Calculated properties

compound & symmetry & functional & volume [Å³/atom] \\
\hline
Cd4S2SeTe & P4mm, No. 99 & optB86b-vdW & 24 \\